DFT results

MnFeAl (P4/nmm), (110) surface, 7.9 Å film
functional: r²SCAN
remark: doubtful: the cell isn't fully relaxed
net magnetic moment μ: 1.99 μB per atom